Compound	Space group	Case	Functional	Remark	Result
B-Nb2O5	C2/c	P on Nb's site	r2SCAN	-	net atomic charge of P from Bader analysis, defect charge state +4 3.88 e; net atomic charge of P from Bader analysis, defect charge state +2 3.89 e; net atomic charge of P from Bader analysis, defect charge state 0 3.85 e; net atomic charge of P from Bader analysis, defect charge state -2 2.56 e
α-Si3N4	P31c	P on Si's site, on the 6c site with 4 N neighbours at a mean 1.73 Å	r2SCAN	this charge state isn't settled	net atomic charge of P from Bader analysis, defect charge state -3 0.78 e; net atomic charge of P from Bader analysis, defect charge state -5 -0.57 e